Computed values

Compound  Case  Functional  Remark  Result
layered hexagonal (held flat) GaN with B on 16.7% of the cation sites  clamped to the wurtzite phase's (0001) plane at +2% biaxial strain, one quasi-random Ga40B8N48 cell  HSE06 on r2SCAN+rVV10 geometries  not checked against measurements  film energy relative to the wurtzite-type film 375.6 meV per formula unit
PtCl2(CO)2 + CH3CH(CH3)OH → Pt(CH3CH(CH3)O)Cl(CO)2 + HCl (protonolysis, gas phase)  -  ωB97X-D3(BJ)  -  first reactant's reacting Pt–Cl bond length 2.28 Å; BO_Mayer(Pt–Cl) of the reacting bond in reactant 1 0.81; Hirshfeld partial charge on the Pt atom of the first reactant 0.33 e; bond distance d(H–O) (reactant 2, reacting bond) 0.96 Å; MBO of the reacting H–O bond in reactant 2 0.98
gaseous NHF⁺  singlet, cation of: fluorohydridonitrogen  ωB97X-D3(BJ)  a ground state's spin is unsure  d(N–H) 1.064 Å; d(N–F) 1.228 Å; θ(F–N–H) 108 deg
a-Al<sub>2</sub>O<sub>3</sub>  one He atom, guest in the most stable position of one cell, its centre 2.34 Å from the nearest atom of the empty glass, nearest guest–host pair He–Al at 2.36 Å  r2SCAN on r2SCAN+rVV10 geometries  not checked against measurements; a learned potential made the glass  solution energy E<sub>sol</sub> (gas-phase reference, negative = bound) 0.29 eV
Si–Si bond rupture on H₂O attack in aqueous medium (silicon represented by the cluster SiH<sub>2</sub>F–SiH<sub>3</sub>)  +3 explicit H2O, pure H2O, associative  DLPNO-CCSD(T)/CBS//B3LYP-D4 plus ωB97M-V/SMD solvation  this method missed its lab check; the vibrations don't confirm a saddle  ΔG‡(25 °C, largest rise from reactants or any earlier minimum) 107.2 kJ/mol; log10 k (Eyring, per bond, k in s⁻¹, 25 °C, pure water) -6.0
the reaction cyclo[C(CH3)(SiI)CHCHCHCH]* → (MeCp)* + SiI* on Si-terminated PtSi(011) (axes b < a < c)  -  harmonic transition-state theory on rev-vdW-DF2  this method missed its lab check on barriers; the saddle is mainly another motion than the bond's breaking; further bonds break past the saddle  log10 of the forward rate coefficient in s⁻¹ at 200 °C 3.8; log10 of the forward rate coefficient in s⁻¹ at 300 °C 5.5; log10 of the forward rate coefficient in s⁻¹ at 400 °C 6.7; log10(k<sub>rev</sub>/s⁻¹) at 300 °C, per site at unit coverages 4.3
elementary step Al(CH<sub>3</sub>)<sub>3</sub>I* + ScI<sub>2</sub>* → Al(CH<sub>3</sub>)<sub>2</sub>I* + Sc(CH<sub>3</sub>)I<sub>2</sub>* on Al/Sc-terminated Al<sub>3</sub>Sc(111)  -  rev-vdW-DF2  this method puts whole depositions too far uphill; an adsorbate has partly split  energy change of the surface reaction, each species adsorbed on its own -0.57 eV
step N<sub>2</sub>H<sub>4</sub>* + Cl* → NH<sub>2</sub>NH* + HCl* on Rh(111) with a preadsorbed Cl coverage of 6.0 nm⁻²  lateral cell area: 1.01 nm²  r2SCAN+rVV10//rev-vdW-DF2  the same calculation in rev-vdW-DF2 missed its lab check on clean surfaces' barriers; the slab's lower magnetic state isn't used  activation energy relative to the separately adsorbed reactants 1.63 eV; reverse activation barrier from the separately adsorbed products 0.66 eV; transition-state energy relative to that on the clean surface, both referenced to the gas phase 0.41 eV
S in place of an interfacial Al atom in the Al<sub>3</sub>Sc(111)/Ru(0001) coincidence cell  substituting on the most compressed Al site, one solute atom per 0.87 nm², matched at 3:13 surface cells, rotated by 16.1°, Ru strained by 2.7% and 2.7%  r²SCAN  not checked against measurements; an idealized interface, with no sites tried inside the Ru; the two sides sheared, so it depends on the coverage; the solute relaxes over 1 Å off that site  segregation energy relative to a substitutional site in bulk Al<sub>3</sub>Sc (negative = favorable segregation) -0.28 eV
IrF<sub>3</sub>/Ir(211) adsorption system  -  rev-vdW-DF2  this method missed its lab check on binding energies; some starts fell apart, so it may be short-lived  G<sub>ads</sub> (harmonic), 10 Pa, 200 °C -3.13 eV; G<sub>ads</sub> (harmonic), 10 Pa, 300 °C -2.84 eV; G<sub>ads</sub> (harmonic), 10 Pa, 400 °C -2.56 eV
bare m-HfO<sub>2</sub>(-111) surface  surface Hf atom (bonded to 6 O and H, and to C of the adsorbate; 1.5 Å below the adsorbate-free surface's top heavy atom) beside intact adsorbed Hf(NEtMe)4, adsorbed at a surface density of 0.76 × 10¹⁴ per cm²  HSE06 ΔSCF on r2SCAN+rVV10 geometries  its lab check passed, but had no case like this; less sure for a transition metal in a compound  Hf 4f7/2 relative binding energy (substrate line set to zero) 0.02 eV
InAs  Zn<sub>i</sub> defect, growth conditions chosen to minimise the dopant's formation energy, Zn chemical potential 0 eV referenced to the element  r2SCAN+rVV10 with HSE06 band edges + a hydrogenic model with r2SCAN's band mass  a lower state may be missing; not checked against measurements  formation energy (charge +1, Fermi level at VBM) 0.71 eV; formation energy (charge 0, Fermi level at VBM) 1.13 eV